DFT results

When Sr2TiRuO6 (P4/mmm) (-1.5% [100] uniaxial strain) is calculated with SevenNet-l3i5 (machine-learned potential), the volume is 12 Å^3/atom.